Computed values

1. Sb2SeTe2 (space group #160), neutral Sb antisite on the Te site (Sb_Te) (3-fold site), periodic cell with 35 atoms: PBE+D3(BJ) average outward relaxation of the first-neighbor shell around the defect -0.144 angstrom, maximum host-atom displacement Δr_max 0.170 angstrom
2. TiTaAl6 (space group #123), neutral Al vacancy defect (Vac_Al) (next to 8 Al and 4 Ta), periodic cell with 32 atoms: r²SCAN average outward relaxation of the first-neighbor shell around the defect -0.029 angstrom, maximum host-atom displacement Δr_max 0.060 angstrom
3. Cd3SeTe2 (space group #5), neutral Se vacancy defect (Vac_Se), periodic cell with 24 atoms: r²SCAN average outward relaxation of the first-neighbor shell around the defect 0.050 angstrom, maximum host-atom displacement Δr_max 1.219 angstrom
4. CdZnSnO4 (space group #51), neutral Zn vacancy defect (Vac_Zn), periodic cell with 28 atoms: PBEsol average outward relaxation of the first-neighbor shell around the defect 0.081 angstrom, maximum host-atom displacement Δr_max 0.127 angstrom
5. tetragonal AISe, neutral Ag vacancy defect (Vac_Ag), periodic cell with 32 atoms: r²SCAN average outward relaxation of the first-neighbor shell around the defect -0.183 angstrom, maximum host-atom displacement Δr_max 0.197 angstrom
6. Na2TaNbO6 (space group R-3), neutral Nb vacancy, 40-atom cell: PBEsol average outward relaxation of the first-neighbor shell around the defect -0.031 angstrom, maximum host-atom displacement Δr_max 0.327 angstrom
7. MgZnO2 (space group #156), neutral O vacancy defect (Vac_O) (next to 4 Zn), periodic cell with 32 atoms: PBE average outward relaxation of the first-neighbor shell around the defect -0.169 angstrom, maximum host-atom displacement Δr_max 0.256 angstrom
8. K2TaNbO6 (space group #38), neutral O vacancy defect (Vac_O) (site 4 of 5), periodic cell with 30 atoms: r²SCAN average outward relaxation of the first-neighbor shell around the defect 0.162 angstrom, maximum host-atom displacement Δr_max 0.188 angstrom
9. Li2NiO2 (space group Immm), neutral O vacancy, 45-atom cell: r²SCAN average outward relaxation of the first-neighbor shell around the defect 0.038 angstrom, maximum host-atom displacement Δr_max 0.170 angstrom
10. Hf2SSeTe2 (space group #8), neutral Se vacancy defect (Vac_Se), periodic cell with 36 atoms: PBE+D3(BJ) average outward relaxation of the first-neighbor shell around the defect 0.338 angstrom, maximum host-atom displacement Δr_max 0.349 angstrom
11. InGaSe2 (space group P4/mmm), neutral Se vacancy (next to 2 Ga and 4 In), 32-atom cell: PBEsol average outward relaxation of the first-neighbor shell around the defect -0.335 angstrom, maximum host-atom displacement Δr_max 1.329 angstrom
12. iron diantimonide (space group #140), neutral Fe antisite on the Sb site (Fe_Sb), periodic cell with 24 atoms: PBEsol average outward relaxation of the first-neighbor shell around the defect -0.065 angstrom, maximum host-atom displacement Δr_max 0.225 angstrom
13. Pd2Te2SeS (space group #156), neutral Pd vacancy defect (Vac_Pd) (next to 6 Te), periodic cell with 36 atoms: PBE+D3(BJ) average outward relaxation of the first-neighbor shell around the defect -0.125 angstrom, maximum host-atom displacement Δr_max 0.352 angstrom
14. SnGeS4 (space group #156), neutral Sn antisite on the Ge site (Sn_Ge), periodic cell with 24 atoms: r2SCAN+D3(BJ) average outward relaxation of the first-neighbor shell around the defect 0.097 angstrom, maximum host-atom displacement Δr_max 0.099 angstrom
15. Mo4STe7 (space group P3m1), neutral Te vacancy (site 3 of 7), 36-atom cell: rev-vdW-DF2 average outward relaxation of the first-neighbor shell around the defect 0.140 angstrom, maximum host-atom displacement Δr_max 0.229 angstrom
16. Hf3ZrO8 (space group #25), neutral Hf vacancy defect (Vac_Hf) (site 1 of 2), periodic cell with 24 atoms: PBEsol average outward relaxation of the first-neighbor shell around the defect 0.134 angstrom, maximum host-atom displacement Δr_max 0.175 angstrom
17. Au2Na (space group #227), neutral Na vacancy defect (Vac_Na), periodic cell with 24 atoms: r²SCAN average outward relaxation of the first-neighbor shell around the defect -0.035 angstrom, maximum host-atom displacement Δr_max 0.207 angstrom
18. GeC3 (space group #115), neutral Ge vacancy defect (Vac_Ge), periodic cell with 32 atoms: PBEsol average outward relaxation of the first-neighbor shell around the defect -0.239 angstrom, maximum host-atom displacement Δr_max 0.433 angstrom
19. Hg2SSe (space group #115), neutral Hg vacancy defect (Vac_Hg), periodic cell with 32 atoms: r²SCAN average outward relaxation of the first-neighbor shell around the defect -0.215 angstrom, maximum host-atom displacement Δr_max 0.301 angstrom
20. TiAl2 (space group #63), neutral Ti vacancy defect (Vac_Ti), periodic cell with 36 atoms: PBEsol average outward relaxation of the first-neighbor shell around the defect -0.020 angstrom, maximum host-atom displacement Δr_max 0.150 angstrom
21. CsGaS2-mC16, neutral S vacancy defect (Vac_S), periodic cell with 32 atoms: r²SCAN average outward relaxation of the first-neighbor shell around the defect -0.178 angstrom, maximum host-atom displacement Δr_max 0.290 angstrom
22. Sr2PdO3 (space group Immm), neutral Pd vacancy, under +3.6% of biaxial strain in the (001) plane, 30-atom cell: PBE average outward relaxation of the first-neighbor shell around the defect 0.192 angstrom, maximum host-atom displacement Δr_max 0.229 angstrom
23. Cu2GaAlO4 (space group #164), neutral Al vacancy defect (Vac_Al), periodic cell with 32 atoms: PBEsol average outward relaxation of the first-neighbor shell around the defect 0.156 angstrom, maximum host-atom displacement Δr_max 0.159 angstrom
24. CuPt-ordered InGaAs2 (space group R3m), neutral As vacancy (next to 1 Ga and 3 In), 28-atom cell: r²SCAN average outward relaxation of the first-neighbor shell around the defect -0.238 angstrom, maximum host-atom displacement Δr_max 0.498 angstrom
25. Mg2TiGeO6 (space group #146), neutral Ti antisite on the Mg site (Ti_Mg) (site 1 of 2), periodic cell with 40 atoms: PBEsol average outward relaxation of the first-neighbor shell around the defect -0.044 angstrom, maximum host-atom displacement Δr_max 0.087 angstrom
26. NbW3Se8 (space group #25), neutral Se vacancy defect (Vac_Se) (site 1 of 4), periodic cell with 24 atoms: r2SCAN+D3(BJ) average outward relaxation of the first-neighbor shell around the defect -0.059 angstrom, maximum host-atom displacement Δr_max 0.080 angstrom
27. Ge2Si (space group #8), neutral Si antisite on the Ge site (Si_Ge) (next to 4 Ge), periodic cell with 30 atoms: PBE average outward relaxation of the first-neighbor shell around the defect -0.045 angstrom, maximum host-atom displacement Δr_max 0.046 angstrom
28. InAl4P3As2 (space group #8), neutral P vacancy defect (Vac_P) (next to 3 Al and 1 In), periodic cell with 30 atoms: r²SCAN average outward relaxation of the first-neighbor shell around the defect -0.163 angstrom, maximum host-atom displacement Δr_max 0.728 angstrom
29. chalcopyrite ZnGeAs2 (space group I-42d), neutral As vacancy, 32-atom cell: r²SCAN average outward relaxation of the first-neighbor shell around the defect 0.040 angstrom, maximum host-atom displacement Δr_max 0.415 angstrom
30. Mg2GeSiN4 (space group #4), neutral Ge vacancy defect (Vac_Ge), periodic cell with 32 atoms: LDA average outward relaxation of the first-neighbor shell around the defect 0.164 angstrom, maximum host-atom displacement Δr_max 0.292 angstrom
31. MoVS3Te (space group #156), neutral S antisite on the Mo site (S_Mo), periodic cell with 24 atoms: PBE+D3(BJ) average outward relaxation of the first-neighbor shell around the defect 0.115 angstrom, maximum host-atom displacement Δr_max 0.115 angstrom
32. PbSb2O3S3 (space group #8), neutral O vacancy defect (Vac_O) (site 1 of 2), periodic cell with 27 atoms: r²SCAN average outward relaxation of the first-neighbor shell around the defect 0.090 angstrom, maximum host-atom displacement Δr_max 0.488 angstrom